Calculated properties

Crystal; System; Method; Remark; Result
otherwise H-passivated Si(001)-2×1 surface; reaction GeCl4(g) → GeCl3* + Cl* (dissociative adsorption) at the two atoms of one dimer (bare Si and bare Si), 2.36 nm² supercell; RPBE//r2SCAN+rVV10; r2SCAN+rVV10 missed its lab check on barriers; "energy barrier measured from the adsorbed state 0.23 eV; saddle-point energy relative to the separated reactants 0.52 eV; E_a,rev 2.68 eV; overall kinetic barrier (largest cumulative energy climb between any state and a later one) 0.52 eV"
methyl-terminated amorphous SiO₂ with residual OH (2.8 Si-CH₃ and 1.4 OH per nm²), a model of SiOCH; reaction O-H* + SiMe3(OMe) → O-SiMe3* + MeOH (SiMe3(OMe) = methoxytrimethylsilane), surface cell area 1.45 nm²; r2SCAN+rVV10; "this method missed its lab check on barriers; one patch of a glass that a learned potential made; the slab may have a lower form"; "reaction barrier from the adsorbed state 1.42 eV; E_TS − E(separated reactants) 0.53 eV"